According to r2SCAN+rVV10, one Cl2 molecule in densified amorphous SiO2 (at one cell's bottleneck, in a ring of 9 Si and 9 O atoms, centred 1.96 Å from the nearest atom of the undisturbed glass, closest contact Cl to O 2.59 Å) (remark: not checked against measurements; the glass is a bond-switching model; for the intact gas, which may also react with the glass) has a permeation barrier (highest point on the lowest-barrier path through the glass, relative to the free gas) of 2.55 eV, a percolation barrier for diffusion through the glass, measured from the deepest site of 2.66 eV and a ΔZPE (permeation barrier) of 0.05 eV. At the r2SCAN on r2SCAN+rVV10 geometries level, one N2 molecule in amorphous Si4O5N2 (at one cell's bottleneck, in a ring of 6 Si, 1 N and 5 O atoms, centred 1.98 Å from the nearest atom of the undisturbed glass, closest contact N to O 2.49 Å) (remark: not checked against measurements; a learned potential made the glass) shows a permeation barrier (highest point on the lowest-barrier path through the glass, relative to the free gas) of 2.02 eV and a percolation barrier for diffusion through the glass, measured from the deepest site of 2.05 eV. According to r2SCAN+rVV10, one N2 molecule in amorphous phosphosilicate with a 1:8 phosphorus-to-silicon atom ratio (represented by Si₃₂P₄O₇₄) (at one cell's bottleneck, in a ring of 8 Si, 2 P and 10 O atoms, centred 2.22 Å from the nearest atom of the undisturbed glass, closest contact N to O 2.73 Å) (remark: not checked against measurements; the glass is a bond-switching model) has a permeation barrier (highest point on the lowest-barrier path through the glass, relative to the free gas) of 0.76 eV, a percolation barrier for diffusion through the glass, measured from the deepest site of 0.98 eV and a ΔZPE (permeation barrier) of 0.05 eV. At the r2SCAN on r2SCAN+rVV10 geometries level, one HF molecule in hydrogenated amorphous silicon-carbon alloy (a-SiC:H) with 42 at.% H (model composition Si₄₀C₄₄H₆₀) (at one cell's bottleneck, centred 1.68 Å from the nearest atom of the undisturbed glass, closest contact H to H 1.30 Å) (remark: not checked against measurements; the glass is a bond-switching model) shows a permeation barrier (highest point on the lowest-barrier path through the glass, relative to the free gas) of 0.43 eV and a percolation barrier for diffusion through the glass, measured from the deepest site of 0.75 eV. At the r2SCAN on r2SCAN+rVV10 geometries level, one CH4 molecule in Si₄₄N₆₂H₂₆ supercell representing amorphous SiN:H with 20 at% H (at one cell's bottleneck, in a ring of 6 Si and 6 N atoms, centred 1.58 Å from the nearest atom of the undisturbed glass, closest contact H to H 1.75 Å) (remark: not checked against measurements; the glass is a bond-switching model) shows a permeation barrier (highest point on the lowest-barrier path through the glass, relative to the free gas) of 4.63 eV and a percolation barrier for diffusion through the glass, measured from the deepest site of 3.82 eV. At the r2SCAN+rVV10 level, one Ne atom in amorphous organosilica (SiCOH) with a quarter of its siloxane linkages replaced by Si-CH₂-Si (represented by Si₃₂C₁₆O₄₈H₃₂) (at one cell's bottleneck, in a ring of 8 Si, 2 C and 6 O atoms, centred 2.15 Å from the nearest atom of the undisturbed glass, closest contact Ne to H 2.24 Å) (remark: not checked against measurements; the glass is a bond-switching model) shows a permeation barrier (highest point on the lowest-barrier path through the glass, relative to the free gas) of 0.30 eV, a percolation barrier for diffusion through the glass, measured from the deepest site of 0.43 eV and a ΔZPE (permeation barrier) of 0.03 eV. At the rev-vdW-DF2 on r2SCAN+rVV10 geometries level, one Ar atom in a-SiCN:H (21 at.% H, Si₄₆N₃₂C₂₆H₂₈) (remark: not checked against measurements; the glass is a bond-switching model) shows an energy barrier for permeation from the gas phase to the highest saddle point on the most favourable path through the glass, median across 5 simulation cells of 2.79 eV and a migration barrier from the lowest-energy site to the highest saddle point on the most favorable path through the glass, median across 5 simulation cells of 2.60 eV. According to rev-vdW-DF2 on r2SCAN+rVV10 geometries, one Kr atom in Si₄₂C₁₀O₆₄ model of amorphous silicon oxycarbide containing 9 at.% carbon and no hydrogen (at one cell's bottleneck, in a ring of 12 Si, 1 C and 11 O atoms, centred 2.78 Å from the nearest atom of the undisturbed glass, closest contact Kr to O 2.90 Å) (remark: not checked against measurements; the glass is a bond-switching model) has a permeation barrier (highest point on the lowest-barrier path through the glass, relative to the free gas) of 0.16 eV and a percolation barrier for diffusion through the glass, measured from the deepest site of 0.48 eV. At the PBE0-D3(BJ) on r2SCAN+rVV10 geometries level, one N2 molecule in porous carbon-doped oxide (SiCOH) with a methyl-to-silicon ratio of 2:3 (Si₂₇C₁₈O₄₅H₅₄ supercell) (at one cell's bottleneck, centred 2.87 Å from the nearest atom of the undisturbed glass, closest contact N to H 2.90 Å) (remark: not checked against measurements; the glass is a bond-switching model; a lower path may be missing; the top is approximate, as no saddle converged) shows a permeation barrier (highest point on the lowest-barrier path through the glass, relative to the free gas) of -0.14 eV and a percolation barrier for diffusion through the glass, measured from the deepest site of 0.05 eV. At the rev-vdW-DF2 on r2SCAN+rVV10 geometries level, one Ne atom in hydrogen-containing amorphous carbon (36 at.% H, cell formula C₉₆H₅₄) (at one cell's bottleneck, in a ring of 27 C atoms, centred 1.46 Å from the nearest atom of the undisturbed glass, closest contact Ne to H 1.97 Å) (remark: not checked against measurements; the glass is a bond-switching model) shows a permeation barrier (highest point on the lowest-barrier path through the glass, relative to the free gas) of 0.91 eV and a percolation barrier for diffusion through the glass, measured from the deepest site of 0.88 eV. According to r2SCAN+rVV10, one Xe atom in a-SiOCN (11 at.% H, Si₄₀O₄₀N₁₈C₁₀H₁₄ supercell) (at one cell's bottleneck, in a ring of 8 Si, 1 C, 2 N and 5 O atoms, centred 2.14 Å from the nearest atom of the undisturbed glass, closest contact Xe to H 2.49 Å) (remark: not checked against measurements; the glass is a bond-switching model) has a permeation barrier (highest point on the lowest-barrier path through the glass, relative to the free gas) of 1.50 eV, a percolation barrier for diffusion through the glass, measured from the deepest site of 1.71 eV and a ΔZPE (permeation barrier) of 0.02 eV.